Calculated properties

gas-phase dissociative ionization e⁻ + SnMe3Br → SnMe2Br + CH3⁺ + 2 e⁻ by r2SCAN-D4//ωB97X-D3(BJ) (remark: not checked against measurements) → thermochemical threshold energy at 0 K 12.77 eV